DFT results

1. unmodified NiAl (110) surface, ordered monolayer of the phosphonic acid C7H9O3P (R-PO(OH)2 → RPO3H* + ½ H2, R = benzyl), areal density 3.46 nm⁻², 2-molecule supercell: rev-vdW-DF2 (remark: this kind of calculation missed its lab check; such changes were mostly too negative) WF shift vs. uncoated substrate -1.45 eV
2. monoclinic HfO2(-111) bearing 2.3 terminal OH, 2.3 bridging OH and 2.3 H2O per nm² (hydroxylated), reaction O-H* + Hf(NMe2)4 → O-Hf(NMe2)3* + HNMe2 (first ligand exchange), 1.31 nm² supercell: RPBE//r²SCAN+rVV10 (remark: not checked against measurements; includes a rearrangement of the surface) reactant Ead (negative for exothermic adsorption) 2.58 eV